First-principles data

Compound & System & Functional & Remark & Binding energy relative to 2 separated F interstitials 7.0 Å deep in amorphous InGaZn4O7 (positive for binding), with the Fermi level at the a-InGaZn4O7 VBM [eV] & F binding energy, positive when bound, referenced to 2 separate F_i 7.0 Å into a-InGaZn4O7, EF at mid-gap of a-InGaZn4O7 [eV] \\
\hline
V_O–2F complex near the interface of a-Al2O3 on a-InGaZn4O7 & a-InGaZn4O7 side of interface 1, d = 6.4 Å & HSE06 & one site in one model; a lower structure may be missing; not checked against measurements & 1.44 & 1.44 \\